[r2SCAN shifted to the HSE06 gap] Cs3Ag2PdF9 (P-3m1): real part of the refractive index at 589 nm with the electric field perpendicular to c = 0.69, nc(589 nm) = 0.52
[r2SCAN+rVV10] Ag2SnGeSe4 (Pmn21): shear modulus μ = 12.1 GPa, Young's modulus = 33.0 GPa, Poisson coefficient = 0.37, mass density = 5.75 g/cc, B = 38.8 GPa, A^U = 3.2
[r2SCAN] CuSb(PO4)2 (P21/m): E_form = -1.80 eV/atom
[r2SCAN] ZrTi5Sn3 (P63/mcm): Sn 5p orbital occupancy per atom = 3.2, barycentre of the filled part of the Sn 5p band referenced to the Fermi energy = -3.11 eV
[r2SCAN] La2Ir4GeP3 (P-4m2): mean atomic volume = 17.3 Å³ per atom
[r2SCAN+rVV10] Cs2EuCl4 (I4/mmm): Bader partial charge averaged over Cs sites = 0.88 e, Bader partial charge averaged over Eu sites = 1.56 e, Bader partial charge averaged over Cl sites = -0.83 e
[HSE06] Ba4PdPtBr2 (P2/m): computed E_gap = 0.00 eV
[r2SCAN] ScFeGeH (P4/nmm): E_form = -0.55 eV/atom
[r2SCAN] Y6MnS8 (Fm-3m): density of states at the Fermi level = 0.24 per eV per atom
[r2SCAN] AgPtCl2F4 (C2/m): site-projected magnetic moment of Ag = 0.34 μ_B, site-projected magnetic moment of Pt = 0.10 μ_B, site-projected magnetic moment of Cl = 0.14 μ_B
[r2SCAN] YFeRu (Imma): Vzz(Y) = -1.07 ×10²¹ V/m², (Vxx − Vyy)/Vzz at the Y site = 0.16, Vzz(Fe) = -4.18 ×10²¹ V/m², (Vxx − Vyy)/Vzz at the Fe site = 0.27, Vzz(Ru) = -6.39 ×10²¹ V/m², (Vxx − Vyy)/Vzz at the Ru site = 0.03
[HSE06 + spin-orbit coupling] zinc germanium diarsenide (ZnGeAs2) (P-4m2): maximum hole effective mass over all directions = 0.45 m₀, valence band DOS mass = 0.22 m₀, effective density of states at the valence band edge at room temperature = 2.5e+18 cm⁻³ [experimental value: ZnGeAs2 (chalcopyrite, I-42d): hole mass = 0.4 m_e]
[r2SCAN] La3Y13O24 (P1): mean atomic volume = 15.6 Å³ per atom
[r2SCAN] ScCu2Zn9 (P6/mmm): plasma frequency ωp = 5.57 eV, rms Fermi velocity ⟨v_F²⟩^(1/2) = 8.71 ×10⁵ m/s, product of resistivity and mean free path = 14.9 ×10⁻¹⁶ Ω m², lowest Drude plasma frequency = 5.10 eV, maximum Drude plasma frequency = 6.41 eV, ρ0λ along the best axis = 12.3 ×10⁻¹⁶ Ω m²
[HSE06] PaCu4Ag (F-43m): computed direct gap Eg^dir = 0.80 eV, computed energy gap including spin-orbit interaction = 0.48 eV, computed lowest direct energy gap with spin–orbit effects = 0.56 eV
[r2SCAN] Fr2NaCdF6 (Fm-3m): DOS at the Fermi level (SOC included) = 0.72 per eV per atom
[r2SCAN] MgPt2AuO6 (Cmmm): Vzz(Mg) = 1.76 ×10²¹ V/m², (Vxx − Vyy)/Vzz at the Mg site = 0.24, Mg NQCC (absolute value) = 8.46 MHz, Mg NQR frequency ν_NQR (highest line) = 2.51 MHz
[r2SCAN+U] NpBrCl2 (Cc): mean atomic volume = 35.2 Å³ per atom
[r2SCAN+rVV10] Tl2ScPaTe4 (P2/m): magnetisation μ0M = 0.089 T, degree of spin polarisation at the Fermi energy = 99 %
[r2SCAN] Ir3InAl2 (P4/mmm): mean atoms-in-molecules (AIM) basin volume for Ir = 21.6 Å^3, mean atoms-in-molecules (AIM) basin volume for In = 14.2 Å^3, mean atoms-in-molecules (AIM) basin volume for Al = 4.1 Å^3
[r2SCAN] Ca2Sc3S6 (C2/m): stiffness coefficient c46 = 13.5 GPa
[r2SCAN+rVV10] Tl2BiScTe4 (P2/m): mean atoms-in-molecules (AIM) basin volume for Tl = 31.7 Å^3, mean atoms-in-molecules (AIM) basin volume for Bi = 26.1 Å^3, mean atoms-in-molecules (AIM) basin volume for Sc = 12.4 Å^3, mean atoms-in-molecules (AIM) basin volume for Te = 40.7 Å^3
[r2SCAN] V2FeRu3 (P4/mmm): bare conduction-electron plasma energy Ep = 3.91 eV, lowest principal unscreened plasma frequency = 3.19 eV, lowest plasmon energy = 10.57 eV, solar-weighted absorptance of an optically thick sample = 38 %, luminous transmittance of a 10 nm thick film = 9 %, energy width ΔE of the hyperbolic window = 0.00 eV
[r2SCAN+rVV10] Cs4IO5 (I4): magnetisation μ0M = 0.051 T
[r2SCAN+rVV10] Rb2Mg5As4 (Cmcm): hole effective mass along the a axis = 0.61 m₀, c-axis hole effective mass = 0.73 m₀, hole effective mass along the b axis = 1.5 m₀
[r2SCAN] Pt2Zn3Al (Fd-3m): DOS at the Fermi level (SOC included) = 0.30 per eV per atom, cohesive energy including spin-orbit coupling = 3.65 eV/atom
[r2SCAN+U] NiGaBO4 (Cmcm): c-axis hole effective mass = 1.5 m₀, hole effective mass along the a axis = 2.2 m₀, hole effective mass along the b axis = 3.5 m₀
[r2SCAN] Ta3Zn3C (Fd-3m): L* = 76, CIELAB a* (+ red, − green) = 1, b* value = 2, C*ab = 2
[r2SCAN] BaCuInSn2 (Imm2): Im ε_inter at ħω = 0.5 eV = 70, Im ε_inter at ħω = 0.75 eV = 37, Im ε_inter at ħω = 1 eV = 19, Im ε_inter at ħω = 1.25 eV = 21, Im ε_inter at ħω = 1.5 eV = 24, Im ε_inter at ħω = 2 eV = 24
[r2SCAN+U] Bi3MnO7 (Pm): Bader partial charge averaged over Bi sites = 2.07 e, Bader partial charge averaged over Mn sites = 2.02 e, Bader partial charge averaged over O sites = -1.18 e
[r2SCAN+rVV10 shifted to the HSE06 gap] CeInSe2 (R-3m): real part of the refractive index at 589 nm with the electric field perpendicular to c = 3.03, nc(589 nm) = 3.11
[r2SCAN+U+rVV10] CoPt(NH3)4(C2O4)2·4H2O (I222): mean atomic volume = 9.0 Å³ per atom